DFT results

When the reaction Zn* + F* + Al(CH3)3(g) → Zn(CH3)* + AlF(CH3)2(g) at a top Zn atom (originally bonded to 5 F) on ZnF2(101) (1.32 nm² cell) is calculated with RPBE//r²SCAN+rVV10 (remark: not checked against measurements), the reaction energy of the ligand's uptake is -0.23 eV.

We ran rev-vdW-DF2//r²SCAN+rVV10 on the reaction Sn(SCH3)2* + CH3SH(g) → Sn(SCH3)3* + H* (on O) at a top Sn atom (originally bonded to 5 O) on bare rutile SnO2(110) (1.29 nm² cell) (remark: not checked against measurements; a state may be metastable; sensitive to the slab's thickness) and found that its reaction energy of the ligand's uptake is -0.77 eV.

When the reaction Al(NH3)* + NH3(g) → Al(NH3)2* at a top Al atom (originally bonded to 5 F) on α-AlF$_3$(11-20) (1.39 nm² cell) is calculated with r²SCAN+rVV10 (remark: not checked against measurements; a state may be metastable), the reaction energy of the ligand's uptake is -1.45 eV.

We ran ωB97M-V//r²SCAN+rVV10 on the reaction Pb* + F* + Ga(NMe2)3(g) → Pb(NMe2)* + GaF(NMe2)2(g) at a top Pb atom (originally bonded to 7 F) on β-PbF2(111) (1.35 nm² cell) (remark: not checked against measurements; may include a rearrangement of the surface) and found that its reaction energy of the ligand's uptake is 0.88 eV.

We ran RPBE//r²SCAN+rVV10 on the reaction Ga* + Cl* + CH3SH(g) → Ga(SCH3)* + HCl(g) at a top Ga atom (originally bonded to 3 N and 2 Cl) on GaN(0001) with 0.75 ML Cl (relative to top-layer Ga) (1.05 nm² cell) (remark: not checked against measurements; the polar slab has an unscreened field) and found that its reaction energy of the ligand's uptake is 0.11 eV.

When the reaction Hf* + F* + C2H6(g) → Hf(C2H5)* + HF(g) at a top Hf atom (originally bonded to 6 F) on amorphous HfOF2 (1.39 nm² cell) is calculated with r²SCAN+rVV10 (remark: not checked against measurements; a state may be metastable; one site of one small amorphous model), the reaction energy of the ligand's uptake is 2.39 eV.

We ran rev-vdW-DF2//r²SCAN+rVV10 on the reaction Al(OH)* + F* + H2O(g) → Al(OH)2* + HF(g) at a top Al atom (originally bonded to 3 F and 3 O) on surface-fluorinated α-Al$_2$O$_3$(0001), 10.2 F nm⁻² (in a rebuilt form of the surface, 1.37 nm² cell) (remark: not checked against measurements; the surface has many rebuilt forms, and lower ones may exist) and found that its reaction energy of the ligand's uptake is 0.09 eV.

When the reaction Sn(Me2amd)2* + F* + H(Me2amd)(g) → Sn(Me2amd)3* + HF(g) (Me2amd = N,N'-dimethylacetamidinate) at a top Sn atom (originally bonded to 6 F) on SnF4(001) (1.65 nm² cell) is calculated with HSE06-D3(BJ)//r²SCAN+rVV10 (remark: not checked against measurements; a state may be metastable), the reaction energy of the ligand's uptake is 0.27 eV.